Simulation summary

crystal; system; method; remark; activation barrier from the adsorbed reactant [eV]
Ir(CH₂CHCH₂)(CO)₃* → Ir(CH₂CHCH₂)(CO)₂* + CO* on NH/Ir(111) (NH precoverage = 5.6 nm⁻²); 1.61 nm² cell; RPBE//rev-vdW-DF2; "a bond is so stretched that an adsorbate may be little more than its pieces; a ligand is bound by another atom than usual; the layer rearranges into a higher form than its reference, and a lower one may exist; an adsorbed state may be short-lived; the layer has a lower arrangement that the search missed; the search may have missed a lower arrangement of the layer"; 0.05
the reaction Al(CH2CHCH2)I* → Al(CH2CHCH2)* + I* on Al-terminated NiAl(100); -; r2SCAN+rVV10//rev-vdW-DF2; "the same calculation in rev-vdW-DF2 missed its lab check; the top lies below the separated reactants or products"; -0.01